{"formula": "VHP2O7", "sg": "P21, No. 4", "xc": "r²SCAN+U", "mean atoms-in-molecules (AIM) basin volume for V [Å3]": 8.1, "mean atoms-in-molecules (AIM) basin volume for H [Å3]": 1.7, "mean atoms-in-molecules (AIM) basin volume for P [Å3]": 2.8, "mean atoms-in-molecules (AIM) basin volume for O [Å3]": 15.8}
{"formula": "HfTi3Nb2", "sg": "C2/m", "xc": "r2SCAN meta-GGA", "mean atoms-in-molecules (AIM) basin volume for Hf [Å3]": 19.6, "mean atoms-in-molecules (AIM) basin volume for Ti [Å3]": 14.2, "mean atoms-in-molecules (AIM) basin volume for Nb [Å3]": 24.3}
{"formula": "Sr2Zn4Ge3Si", "sg": "P-4m2, No. 115", "xc": "r2SCAN meta-GGA", "mean atoms-in-molecules (AIM) basin volume for Sr [Å3]": 18.7, "mean atoms-in-molecules (AIM) basin volume for Zn [Å3]": 16.5, "mean atoms-in-molecules (AIM) basin volume for Ge [Å3]": 24.4, "mean atoms-in-molecules (AIM) basin volume for Si [Å3]": 22.4}
{"formula": "yttrium borate", "sg": "Cmcm, No. 63", "xc": "r2SCAN meta-GGA", "mean atoms-in-molecules (AIM) basin volume for Y [Å3]": 12.1, "mean atoms-in-molecules (AIM) basin volume for B [Å3]": 1.2, "mean atoms-in-molecules (AIM) basin volume for O [Å3]": 13.7}